Task: estimate the r2SCAN on HSE06 geometries result for the vacancy-sulfur pair (V_{Ga}–S_{N}) in GaN (charge -1, spin 1/2, about C1 symmetry, nucleus: Ga with 4 N at 1.92 to 1.95 Å, 1.94 Å from the atom with the most spin).
Answer: e²qQ/h for ⁶⁹Ga 11.5 MHz and Voronoi spin population of the atom -0.004 electrons